Computed values

Calculations on monoclinic Ta$_{2}$Se (C2/m) with r2SCAN meta-GGA yield a net magnetization of 0.00 Bohr magnetons per atom.
Calculations on tetragonal GaBe$_{2}$CuSe$_{4}$ (I$\bar{4}$2m) with HSE06 hybrid DFT yield a net magnetization of 0.00 Bohr magnetons per atom.
Calculations on trigonal Nd$_{3}$N$_{2}$ (P$\bar{3}$m1) with r2SCAN meta-GGA (remark: 4f moments left out) yield a net magnetization of 0.09 Bohr magnetons per atom.
With r2SCAN meta-GGA, we obtain for hexagonal Zn$_{3}$LuN$_{3}$ (P6$_{3}$/mmc) a net magnetization of 0.00 Bohr magnetons per atom.